DFT results

At the LC-ωPBE-D3(BJ)/SMD//B3LYP-D4 with no outer waters level, [Ga(H2O)6]³⁺(aq) + C6H5N3(aq) ⇌ [Ga(C6H5N3)(H2O)5]³⁺(aq) + H2O (ligand, in any protonation state: benzotriazole) (remark: the same calculation in ωB97M-V/SMD missed its lab check; the method's mean absolute error on like measurements is 8.8 log units) shows a log10 of the stability constant at 25 °C of 2.1.
According to PBE0-D3(BJ)/SMD//B3LYP-D4 with no outer waters, [Ag(NH2OH)(H2O)3]⁺(aq) + NH2OH(aq) ⇌ [Ag(NH2OH)2(H2O)]⁺(aq) + 2 H2O (ligand, in any protonation state: hydroxylamine) (remark: the same calculation in ωB97M-V/SMD missed its lab check; the method's mean absolute error on like measurements is 8.8 log units) has a log10 of the stability constant at 25 °C of 5.0.
At the ωB97M-V/SMD//B3LYP-D4 with no outer waters level, the complexation equilibrium [CoF(H2O)5]²⁺ + F⁻ ⇌ [CoF2(H2O)4]⁺ + H2O in water (remark: this method missed its lab check; the method's mean absolute error on like measurements is 8.1 log units) shows a log10 of the stability constant at 25 °C of 19.2 and a standard reaction free energy ΔG° at 25 °C of -109.4 kJ mol⁻¹.
According to LC-ωPBE-D3(BJ)/SMD//B3LYP-D4 with no outer waters, the aqueous-phase conversion of [Ga(H2O)6]³⁺ to [Ga(H2P2O7)(H2O)4]⁺ by uptake of H2P2O7²⁻ and loss of 2 H2O (ligand, in any protonation state: pyrophosphate) (remark: the same calculation in ωB97M-V/SMD missed its lab check; the method's mean absolute error on like measurements is 8.8 log units) has a log10 of the stability constant at 25 °C of 21.5.